Computed values

hexagonal tripotassium bismuthide in P63/mmc, Sn dopant on a Bi site (Sn(Bi)), 1-in-6 replacement
functional: r2SCAN
unit cell dimension a: 6.179 angstrom
c: 11.06 angstrom
average distance from the dopant site to its 11 nearest neighbors: 3.864 angstrom
volume change per atom: 1.057 %

tetragonal Mg2PdAu4Zn in P4/mmm
functional: r2SCAN
unit cell dimension a: 4.225 angstrom
c: 7.392 angstrom